DFT results

MnRu3Al4 [I4/mmm] / r2SCAN meta-GGA / Al quadrupolar coupling constant CQ (absolute value) 0.685 MHz / highest zero-field quadrupole resonance frequency of the Al nuclei 0.201 MHz
Cs2VI2Cl4 [Immm] / r2SCAN+U+rVV10 / V quadrupolar coupling constant CQ (absolute value) 9.29 MHz / highest zero-field quadrupole resonance frequency of the V nuclei 1.94 MHz / electric field gradient Vzz at I 41.5 ×10²¹ V/m² / asymmetry parameter of the electric field gradient at I 0.24 / I quadrupolar coupling constant CQ (absolute value) 690 MHz / highest zero-field quadrupole resonance frequency of the I nuclei 205 MHz
Na2HoMoO4(PO4) [Ibca] / r2SCAN meta-GGA / Mo quadrupolar coupling constant CQ (absolute value) 2.51 MHz / highest zero-field quadrupole resonance frequency of the Mo nuclei 0.692 MHz / electric field gradient Vzz at P 1.44 ×10²¹ V/m² / asymmetry parameter of the electric field gradient at P 0.15
Ni3ZnSi2 [P6/mmm] / r2SCAN meta-GGA / Zn quadrupolar coupling constant CQ (absolute value) 37.8 MHz / highest zero-field quadrupole resonance frequency of the Zn nuclei 11.3 MHz / electric field gradient Vzz at Si -6.33 ×10²¹ V/m² / asymmetry parameter of the electric field gradient at Si 0.00
KAg2CuSe2 [C2/m] / r2SCAN meta-GGA / Cu quadrupolar coupling constant CQ (absolute value) 38.9 MHz / highest zero-field quadrupole resonance frequency of the Cu nuclei 19.7 MHz
NiInZrSe3 [P21/m] / r2SCAN meta-GGA / In quadrupolar coupling constant CQ (absolute value) 37.6 MHz / highest zero-field quadrupole resonance frequency of the In nuclei 6.13 MHz / electric field gradient Vzz at Zr -2.52 ×10²¹ V/m² / asymmetry parameter of the electric field gradient at Zr 0.32 / Zr quadrupolar coupling constant CQ (absolute value) 10.7 MHz / highest zero-field quadrupole resonance frequency of the Zr nuclei 3.15 MHz
C14H10N2OS [Pc] / r2SCAN+rVV10 / S quadrupolar coupling constant CQ (absolute value) 28.0 MHz / highest zero-field quadrupole resonance frequency of the S nuclei 15.6 MHz
Fe2SnBr6Cl2 [P-3] / r2SCAN+U+rVV10 / Br quadrupolar coupling constant CQ (absolute value) 173 MHz / highest zero-field quadrupole resonance frequency of the Br nuclei 92.8 MHz / electric field gradient Vzz at Cl 9.57 ×10²¹ V/m² / asymmetry parameter of the electric field gradient at Cl 0.00 / Cl quadrupolar coupling constant CQ (absolute value) 18.9 MHz / highest zero-field quadrupole resonance frequency of the Cl nuclei 9.45 MHz
La2CoNi3P4 [P-4m2] / r2SCAN meta-GGA / Co quadrupolar coupling constant CQ (absolute value) 54.4 MHz / highest zero-field quadrupole resonance frequency of the Co nuclei 11.7 MHz
Nb2MnRu3 [P63/mmc] / r2SCAN meta-GGA / Mn quadrupolar coupling constant CQ (absolute value) 25.5 MHz / highest zero-field quadrupole resonance frequency of the Mn nuclei 7.63 MHz / electric field gradient Vzz at Ru -3.82 ×10²¹ V/m² / asymmetry parameter of the electric field gradient at Ru 0.00 / Ru quadrupolar coupling constant CQ (absolute value) 42.5 MHz / highest zero-field quadrupole resonance frequency of the Ru nuclei 12.7 MHz
La2CuN2 [I4/mmm] / r2SCAN meta-GGA / Cu quadrupolar coupling constant CQ (absolute value) 45.5 MHz / highest zero-field quadrupole resonance frequency of the Cu nuclei 22.7 MHz / electric field gradient Vzz at N 2.08 ×10²¹ V/m² / asymmetry parameter of the electric field gradient at N 0.00 / N quadrupolar coupling constant CQ (absolute value) 1.03 MHz / highest zero-field quadrupole resonance frequency of the N nuclei 0.769 MHz
Dy2Ni2In [Cmmm] / r2SCAN meta-GGA / In quadrupolar coupling constant CQ (absolute value) 233 MHz / highest zero-field quadrupole resonance frequency of the In nuclei 38.6 MHz
double perovskite Sr2LuNbO6 / r2SCAN meta-GGA / Lu quadrupolar coupling constant CQ (absolute value) 215 MHz / highest zero-field quadrupole resonance frequency of the Lu nuclei 46.0 MHz / electric field gradient Vzz at Nb 1.13 ×10²¹ V/m² / asymmetry parameter of the electric field gradient at Nb 0.68 / Nb quadrupolar coupling constant CQ (absolute value) 8.72 MHz / highest zero-field quadrupole resonance frequency of the Nb nuclei 1.40 MHz
Ta2Fe5GaB2 [P4/mbm] / r2SCAN meta-GGA / Ga quadrupolar coupling constant CQ (absolute value) 6.86 MHz / highest zero-field quadrupole resonance frequency of the Ga nuclei 3.56 MHz / electric field gradient Vzz at B -0.27 ×10²¹ V/m² / asymmetry parameter of the electric field gradient at B 0.25 / B quadrupolar coupling constant CQ (absolute value) 0.269 MHz / highest zero-field quadrupole resonance frequency of the B nuclei 0.136 MHz
Sr2Cu6As3 [P-62m] / r2SCAN meta-GGA / As quadrupolar coupling constant CQ (absolute value) 41.8 MHz / highest zero-field quadrupole resonance frequency of the As nuclei 21.0 MHz
BaLaGa3O7 [Cmm2] / r2SCAN meta-GGA / La quadrupolar coupling constant CQ (absolute value) 109 MHz / highest zero-field quadrupole resonance frequency of the La nuclei 23.0 MHz
LiBH3 [C2/m] / r2SCAN meta-GGA / B quadrupolar coupling constant CQ (absolute value) 0.836 MHz / highest zero-field quadrupole resonance frequency of the B nuclei 0.418 MHz
Cu2SbF8 [C2/m] / r2SCAN+U / Sb quadrupolar coupling constant CQ (absolute value) 116 MHz / highest zero-field quadrupole resonance frequency of the Sb nuclei 34.2 MHz
Sc5CoIn2 [Pbam] / r2SCAN meta-GGA / In quadrupolar coupling constant CQ (absolute value) 171 MHz / highest zero-field quadrupole resonance frequency of the In nuclei 28.4 MHz
MAX-phase V2GaC / r2SCAN meta-GGA / Ga quadrupolar coupling constant CQ (absolute value) 53.1 MHz / highest zero-field quadrupole resonance frequency of the Ga nuclei 26.6 MHz / electric field gradient Vzz at C 0.12 ×10²¹ V/m² / asymmetry parameter of the electric field gradient at C 0.00
HfTi2Fe3 [P4/mmm] / r2SCAN meta-GGA / Ti quadrupolar coupling constant CQ (absolute value) 0.703 MHz / highest zero-field quadrupole resonance frequency of the Ti nuclei 0.151 MHz
Pd8Cu2S [Immm] / r2SCAN meta-GGA / S quadrupolar coupling constant CQ (absolute value) 5.21 MHz / highest zero-field quadrupole resonance frequency of the S nuclei 2.69 MHz
ordered Cs0.5Rb0.5SrAs [P4mm] / r2SCAN+rVV10 / Rb quadrupolar coupling constant CQ (absolute value) 8.26 MHz / highest zero-field quadrupole resonance frequency of the Rb nuclei 4.13 MHz / electric field gradient Vzz at Sr 4.22 ×10²¹ V/m² / asymmetry parameter of the electric field gradient at Sr 0.08 / Sr quadrupolar coupling constant CQ (absolute value) 31.1 MHz / highest zero-field quadrupole resonance frequency of the Sr nuclei 5.18 MHz
Nb3SIBr3Cl3 [P3m1] / r2SCAN+rVV10 / S quadrupolar coupling constant CQ (absolute value) 3.68 MHz / highest zero-field quadrupole resonance frequency of the S nuclei 1.84 MHz / electric field gradient Vzz at I -4.93 ×10²¹ V/m² / asymmetry parameter of the electric field gradient at I 0.00 / I quadrupolar coupling constant CQ (absolute value) 82.0 MHz / highest zero-field quadrupole resonance frequency of the I nuclei 24.6 MHz
EuMnBi2 [I4/mmm] / r2SCAN+rVV10 / Mn quadrupolar coupling constant CQ (absolute value) 8.27 MHz / highest zero-field quadrupole resonance frequency of the Mn nuclei 2.48 MHz
BiPuO4 [I41/amd] / r2SCAN+U / O quadrupolar coupling constant CQ (absolute value) 0.920 MHz / highest zero-field quadrupole resonance frequency of the O nuclei 0.263 MHz
TiNb2Zn6 [P6/mmm] / r2SCAN meta-GGA / Nb quadrupolar coupling constant CQ (absolute value) 154 MHz / highest zero-field quadrupole resonance frequency of the Nb nuclei 25.7 MHz / electric field gradient Vzz at Zn 3.92 ×10²¹ V/m² / asymmetry parameter of the electric field gradient at Zn 0.41 / Zn quadrupolar coupling constant CQ (absolute value) 11.6 MHz / highest zero-field quadrupole resonance frequency of the Zn nuclei 3.37 MHz
LaMgZn2Si2 [P-3m1] / r2SCAN meta-GGA / Mg quadrupolar coupling constant CQ (absolute value) 1.71 MHz / highest zero-field quadrupole resonance frequency of the Mg nuclei 0.513 MHz / electric field gradient Vzz at Zn 4.88 ×10²¹ V/m² / asymmetry parameter of the electric field gradient at Zn 0.00 / Zn quadrupolar coupling constant CQ (absolute value) 14.4 MHz / highest zero-field quadrupole resonance frequency of the Zn nuclei 4.32 MHz
ordered Rb0.5K0.5Cl3 [P2/m] / r2SCAN+rVV10 / K quadrupolar coupling constant CQ (absolute value) 1.33 MHz / highest zero-field quadrupole resonance frequency of the K nuclei 0.663 MHz
C9H8BrIOSe [P21] / r2SCAN+rVV10 / Br quadrupolar coupling constant CQ (absolute value) 543 MHz / highest zero-field quadrupole resonance frequency of the Br nuclei 272 MHz
NaCu2MnBr6 [C2/c] / r2SCAN+U+rVV10 / Cu quadrupolar coupling constant CQ (absolute value) 13.8 MHz / highest zero-field quadrupole resonance frequency of the Cu nuclei 7.22 MHz / electric field gradient Vzz at Mn -2.57 ×10²¹ V/m² / asymmetry parameter of the electric field gradient at Mn 0.22 / Mn quadrupolar coupling constant CQ (absolute value) 20.5 MHz / highest zero-field quadrupole resonance frequency of the Mn nuclei 6.10 MHz
Zr6AlSb2 [P-62m] / r2SCAN meta-GGA / Sb quadrupolar coupling constant CQ (absolute value) 51.3 MHz / highest zero-field quadrupole resonance frequency of the Sb nuclei 15.4 MHz